DFT results

[HSE06 hybrid DFT] tetragonal Y4Ni8AlGaGe6 (I-42m, no. 121): average volume per atom = 15.8 A^3/atom
[r2SCAN+D3(BJ)-ATM] monoclinic Cs2PdSb2 (C2/c, no. 15): calculated maximum gap around the Fermi energy = 0.968 eV, calculated ε(lowest unoccupied) − ε(highest occupied) = 0.968 eV
[HISS] tetragonal Ag4CuIn (P4/mmm, no. 123): electronic density of states near the Fermi level (within about 0.2 eV) = 0.254 states/eV per atom
[r2SCAN meta-GGA] Ag7Cu (Fm-3m): electronic density of states near the Fermi level (within about 0.4 eV) = 0.259 states/eV per atom